Compound & Space group & Method & Remark & B$_{0}$ [GPa] \\
\hline
rhombohedral SbSc$_{2}$Sn & R$\bar{3}$m & SevenNet-0 (machine-learned potential) & doubtful: it relaxed to a cell whose proportions differ from the given one's by over 8% & 61 \\
Mg3Sc3Pt2 & P-62m & PBEsol & - & 84 \\
trigonal Cd$_{4}$Hg$_{2}$SeTe$_{5}$ & P3m1 & PET-MAD-S 1.6 (machine-learned potential) & - & 40 \\
trigonal AuBiGe & P3m1 & PBEsol & - & 54 \\
orthorhombic Si$_{2}$TaTi & Amm2 & HSE06 & - & 190 \\
orthorhombic AgBaInSn$_{2}$ & Imm2 & PET-MAD-S 1.6 (machine-learned potential) & - & 46 \\
monoclinic PoSe$_{2}$ & C2/m & rVV10 & - & 35 \\
cubic H$_{6}$NaOsSc & F$\bar{4}$3m & PBEsol & - & 80 \\